Computed values

bare cubic TaN(100), distorted, surface Ta atom (bonded to 5 N, and to O of the adsorbate; 0.4 Å below the adsorbate-free surface's top heavy atom) beside intact adsorbed OH, coverage 0.65 per nm²
functional: RPBE ΔSCF on r²SCAN+rVV10 geometries
remark: its lab check passed, but had no case like this; the thin slab distorts; the surface is metastable, as it has a lower form; the slab is probably too thin, so it may be 0.4 eV off
Ta 4f7/2 core-level shift with respect to the substrate line: 0.19 eV